CaCu2Zn3 (P6/mmm)
functional: r2SCAN+rVV10
formation energy: -0.23 eV/atom

Na2AlRhO4 (C2/m, No. 12)
functional: DD-RSH-CAM with spin-orbit coupling
computed excess of the least direct gap over the band gap by DD-RSH-CAM: 0.00 eV

(011)-oriented Pb15Tm8CdSb8O48 surface (P1, No. 1)
functional: r2SCAN
surface energy: 0.84 J/m2

Ca7Ge3O2 (Cmmm), (010) surface
functional: r2SCAN
adsorption energy of whole NH3 in r2SCAN: -0.79 eV

Sr2Rh5B4 (Fmmm, No. 69)
functional: r2SCAN
net magnetic moment: 0.00 μB/atom

UAl4 (Imma), (101) surface
functional: r2SCAN
work function: 3.97 eV

Na2HgSe2 (I4/mmm)
functional: r2SCAN+rVV10
net magnetic moment: 0.00 μB/atom

red lead (Pb3O4)
functional: r2SCAN
remark: no self-trapped carrier was found
electron self-trapping energy: 0.00 eV
self-trapping energy of an electron on a metal or metalloid: 0.00 eV

(211)-oriented Mn5Co3 surface (Im-3m, No. 229)
functional: r2SCAN
surface energy: 2.43 J/m2

(10-13)-oriented Sn3Te2Se surface (P-3m1, No. 164)
functional: r2SCAN+rVV10
remark: perhaps lowered by a distortion
surface energy: 0.34 J/m2

(0001)-oriented WCo7 surface (P-6m2, No. 187)
functional: r2SCAN
adsorption energy of O by r2SCAN: -1.216 eV

GdPdAl (Pnma)
functional: r2SCAN
formation energy: -0.86 eV/atom

Ag2Ga2Te3Se (C2, No. 5)
functional: HSE06
complexity factor of the holes in HSE06: 0.9
hole mass in HSE06, in the lightest direction: 0.25 mₑ
hole mass in HSE06, in the heaviest direction: 0.59 mₑ
least vertical distance from the holes' band to the next, near its edge, in HSE06: 0.12 eV
assured complexity factor of the holes in HSE06: 0.9
assured density-of-states mass of the holes in HSE06: 0.36 mₑ

Ag2HgGeO4 (Fmm2)
functional: r2SCAN
formation energy: -0.78 eV/atom

(10-1)-oriented Magnéli phase V5O9 surface
functional: r2SCAN+U
surface energy: 1.01 J/m2

RhZn15Sn16Sb32 (P-4)
functional: HSEsol
net magnetic moment: 0.00 μB/atom